Computed values

| Compound | System | Functional | Remark | Result |
|---|---|---|---|---|
| Pd in place of one W atom 3.1 Å below the Si-terminated tetragonal WSi2(112) surface | - | r2SCAN+rVV10 on rescaled rev-vdW-DF2 geometries | the same calculation in rev-vdW-DF2 missed its lab check on pure metals | reaction energy ΔE for host + Pd(s) → Pd-substituted host + W(s) 0.89 eV; solute segregation energy (zero at the corresponding site 5.1 Å deep, negative where this site is more stable) -0.57 eV |
| low-cristobalite SiO₂(101) (single-silanol coverage: 4.9 nm⁻²) | band of the O-H stretch of OH bonded to Si (the higher in wavenumber of 2 such; one mode per cell) at the reacting site after the step O-SiMe3* + Si2Cl6 → O-Si(SiCl3)Cl2* + SiMe3Cl (earlier: SiMe3(NMe2) binds at O-H and loses NMe2 as HNMe2; SiCl3 = trichlorosilyl), computational cell 1.6 nm² in area | rev-vdW-DF2 | not checked against measurements; the product may have lower forms | IIR per cell (E ⊥ surface) 40 km/mol |
| bare (100) surface of MgO | etch step *Mg + *OH + HBr(g) → *Mg-Br + H2O(g) (HBr turning OH into H2O; once the site has reacted with 1 HBr), simulation box with 1.41 nm² in-plane area | r2SCAN+rVV10 | not checked against measurements; includes a rearrangement after desorption | E_des of the gaseous product 0.28 eV |
| metathesis reaction IrCl(CO)₃ + Si₂H₆ → IrH(CO)₃ + SiH₃SiH₂Cl in the gas phase | - | PW6B95-D3(BJ)//ωB97X-D3(BJ) | not checked against measurements | enthalpy change at 298 K from the separated reactants to the singlet activated complex of step 2 of 2 38.6 kJ mol⁻¹ |